Formula	Method	Distance to the closest S atom at the transition state for the easiest surface hop [Å]	z$_{TS}$ − z$_{top}$(clean) for the lowest-barrier hop [Å]	Bader charge at the transition state for the most favourable hop [e]	Absolute Hirshfeld spin moment of the adatom at the saddle point of the easiest hop [μB]
isolated Au adatom on monolayer WS$_2$ under 1.5% biaxial tensile strain	r2SCAN+rVV10	2.65	2.05	-0.01	0.60